When gaseous FeH2 (name: iron dihydride) is calculated with ωB97M-V//ωB97X-D3(BJ), the proportion of H 1s character in the vertically ionised molecular orbital is 96 % and the r_rms (ionized orbital, vertical ionization) is 1.9 Å.

We ran ωB97M-V//ωB97X-D3(BJ) on gaseous [CuH]2 (name: copper monohydride dimer) and found that its proportion of H 1s character in the vertically ionised molecular orbital is 36 %, its proportion of Cu 3d character in the vertically ionised molecular orbital is 36 %, its proportion of Cu 4s character in the vertically ionised molecular orbital is 26 % and its r_rms (ionized orbital, vertical ionization) is 1.5 Å.

We ran ωB97M-V//ωB97X-D3(BJ) on gaseous CdH2 (name: cadmium dihydride) and found that its proportion of H 1s character in the vertically ionised molecular orbital is 95 %, its fraction of the orbital vacated by vertical ionization not spanned by the occupied free-atom shells is 4 % and its r_rms (ionized orbital, vertical ionization) is 1.9 Å.

We ran ωB97M-V//ωB97X-D3(BJ) on gaseous AlH3(PH3) (name: trihydrido(phosphine)aluminium) and found that its proportion of H 1s character in the vertically ionised molecular orbital is 70 %, its proportion of Al 3p character in the vertically ionised molecular orbital is 26 %, its fraction of the orbital vacated by vertical ionization not spanned by the occupied free-atom shells is 4 % and its r_rms (ionized orbital, vertical ionization) is 1.7 Å.

When gaseous HfHCl3 (name: trichlorohydridohafnium) is calculated with ωB97M-V//ωB97X-D3(BJ), the proportion of H 1s character in the vertically ionised molecular orbital is 60 %, the proportion of Hf 5d character in the vertically ionised molecular orbital is 22 %, the proportion of Hf 6s character in the vertically ionised molecular orbital is 8 %, the proportion of Cl 3p character in the vertically ionised molecular orbital is 6 %, the fraction of the orbital vacated by vertical ionization not spanned by the occupied free-atom shells is 4 % and the r_rms (ionized orbital, vertical ionization) is 1.3 Å.

We ran ωB97M-V//ωB97X-D3(BJ) on gaseous ReH2 (name: rhenium dihydride) (remark: a ground state's spin is unsure) and found that its proportion of H 1s character in the vertically ionised molecular orbital is 62 %, its proportion of Re 5d character in the vertically ionised molecular orbital is 32 %, its fraction of the orbital vacated by vertical ionization not spanned by the occupied free-atom shells is 5 % and its r_rms (ionized orbital, vertical ionization) is 1.8 Å.

We ran ωB97M-V//ωB97X-D3(BJ) on gaseous ScH(vinyl)2 (name: hydridodivinylscandium) and found that its proportion of H 1s character in the vertically ionised molecular orbital is 43 %, its proportion of C 2p character in the vertically ionised molecular orbital is 36 %, its proportion of Sc 3d character in the vertically ionised molecular orbital is 12 %, its proportion of C 2s character in the vertically ionised molecular orbital is 4 %, its fraction of the orbital vacated by vertical ionization not spanned by the occupied free-atom shells is 4 % and its r_rms (ionized orbital, vertical ionization) is 2.1 Å.

We ran ωB97M-V//ωB97X-D3(BJ) on gaseous LiH (name: lithium hydride) and found that its proportion of H 1s character in the vertically ionised molecular orbital is 77 %, its proportion of Li 2s character in the vertically ionised molecular orbital is 20 % and its r_rms (ionized orbital, vertical ionization) is 1.3 Å.

We ran ωB97M-V//ωB97X-D3(BJ) on gaseous ZrHF3 (name: trifluorohydridozirconium) and found that its proportion of H 1s character in the vertically ionised molecular orbital is 63 %, its proportion of Zr 4d character in the vertically ionised molecular orbital is 20 %, its proportion of Zr 5s character in the vertically ionised molecular orbital is 11 % and its r_rms (ionized orbital, vertical ionization) is 1.2 Å.

When gaseous YH(OEt)2 (name: diethoxohydridoyttrium) is calculated with ωB97M-V//ωB97X-D3(BJ), the proportion of H 1s character in the vertically ionised molecular orbital is 66 %, the proportion of O 2p character in the vertically ionised molecular orbital is 12 %, the proportion of Y 5s character in the vertically ionised molecular orbital is 11 %, the proportion of Y 4d character in the vertically ionised molecular orbital is 5 %, the fraction of the orbital vacated by vertical ionization not spanned by the occupied free-atom shells is 4 % and the r_rms (ionized orbital, vertical ionization) is 1.8 Å.

When gaseous ZrH2Cl2 (name: dichlorodihydridozirconium) is calculated with ωB97M-V//ωB97X-D3(BJ), the proportion of H 1s character in the vertically ionised molecular orbital is 61 %, the proportion of Zr 4d character in the vertically ionised molecular orbital is 29 %, the proportion of Cl 3p character in the vertically ionised molecular orbital is 6 % and the r_rms (ionized orbital, vertical ionization) is 1.7 Å.

We ran ωB97M-V//ωB97X-D3(BJ) on gaseous InH3(PH3) (name: trihydrido(phosphine)indium) and found that its proportion of H 1s character in the vertically ionised molecular orbital is 67 %, its proportion of In 5p character in the vertically ionised molecular orbital is 28 % and its r_rms (ionized orbital, vertical ionization) is 1.8 Å.